{"compound": "ordered MoSe0.5Te1.5", "system": "two-dimensional crystal, +0.75% in-plane biaxial strain", "method": "optB86b-vdW", "remark": "doubtful", "WF [eV]": 4.62}
{"compound": "TaS2", "system": "sheet, -1.2% biaxial strain in its plane", "method": "DFT-PBE", "WF [eV]": 5.98}
{"compound": "WZrS4", "system": "two-dimensional crystal, uniaxial ΔL/L0 = +0.5% along the in-plane direction orthogonal to a shortest lattice vector", "method": "DFT-PBE", "WF [eV]": 6.06}
{"compound": "ordered Sn0.5Ge0.5Te2", "system": "two-dimensional crystal", "method": "DFT (LDA)", "WF [eV]": 5.32}
{"compound": "MoSnS4", "system": "two-dimensional crystal", "method": "DFT-PBE", "WF [eV]": 5.76}
{"compound": "MoReS4", "system": "two-dimensional crystal, +3% in-plane biaxial strain", "method": "DFT (LDA)", "WF [eV]": 4.64}
{"compound": "ZrSnTe4", "system": "two-dimensional crystal", "method": "hybrid DFT (HSE06)", "remark": "doubtful: this k-mesh is coarse for a metal", "WF [eV]": 5.50}
{"compound": "ReTe2", "system": "sheet", "method": "DFT (LDA)", "WF [eV]": 3.97}
{"compound": "ReMoSe4", "system": "two-dimensional crystal", "method": "DFT-PBEsol", "WF [eV]": 4.32}
{"compound": "CuSn3O4", "system": "two-dimensional crystal, uniaxially strained in-plane by +6%, normal to a shortest lattice vector, remaining dimensions unchanged", "method": "PBEsol+D3", "remark": "doubtful", "WF [eV]": 4.66}
{"compound": "HfTaSe4", "system": "two-dimensional crystal", "method": "DFT-PBE", "WF [eV]": 4.83}
{"compound": "VPbPCl", "system": "two-dimensional crystal", "method": "DFT-PBE", "remark": "doubtful", "WF [eV]": 3.83}
{"compound": "FeBi2Se4", "system": "two-dimensional crystal, +1.5% in-plane biaxial strain", "method": "DFT-PBE", "remark": "doubtful", "WF [eV]": 4.33}
{"compound": "BiNbSe4", "system": "two-dimensional crystal, uniaxial ΔL/L0 = +1.5% along the in-plane direction orthogonal to a shortest lattice vector", "method": "DFT-PBEsol", "WF [eV]": 5.47}
{"compound": "niobium ditelluride", "system": "two-dimensional crystal, +2.4% in-plane biaxial strain", "method": "PBEsol+SOC", "WF [eV]": 5.14}
{"compound": "TaMoSe4", "system": "sheet, +2.4% biaxial strain in its plane", "method": "DFT-PBEsol", "WF [eV]": 5.53}
{"compound": "vanadium disulfide", "system": "two-dimensional crystal", "method": "DFT-PBE", "WF [eV]": 5.48}
{"compound": "HfVS2Se2", "system": "two-dimensional crystal", "method": "WC", "WF [eV]": 5.58}
{"compound": "Sn2Pt2S4Te3Se", "system": "two-dimensional crystal", "method": "WC", "remark": "doubtful", "WF [eV]": 4.67}
{"compound": "TaNbMo2Se8", "system": "two-dimensional crystal", "method": "DFT-PBEsol", "WF [eV]": 5.52}
{"compound": "SnZrSe2Te2", "system": "sheet, -1.2% biaxial strain in its plane", "method": "DFT-PBE", "WF [eV]": 5.42}
{"compound": "GaSbSe3", "system": "two-dimensional crystal", "method": "DFT-PBEsol", "WF [eV]": 5.20}
{"compound": "TiSTe", "system": "two-dimensional crystal, uniaxially strained in-plane by +1.5%, normal to a shortest lattice vector, remaining dimensions unchanged", "method": "DFT-PBEsol", "WF [eV]": 5.11}
{"compound": "ZrSe2", "system": "sheet, on the lattice of TiSe2", "method": "DFT-PBE", "remark": "doubtful", "WF [eV]": 5.26}